α-cristobalite SiO2(101) with 4.9 single silanols per nm², reaction O-AlMe2* + iPrOH → O-AlMe(OiPr)* + CH4 (co-reactant's ligand exchange; following O-H* + AlMe3 → O-AlMe2* + CH4; the grafted Al is bonded to one O and one OH of the surface), 1.63 nm² cell; HSE06-D3(BJ)//r2SCAN+rVV10 (remark: not checked against measurements); pre-reaction adsorption energy (negative = energetically favorable) -1.10 eV; reaction energy with reactants and products at infinite separation -1.07 eV; reaction energy ΔE at the best site sampled, with reactants and products at infinite separation -1.94 eV; energy change on going from infinitely separated reactants to surface-bound products, before any desorb -1.34 eV; volatile by-product desorption energy 0.27 eV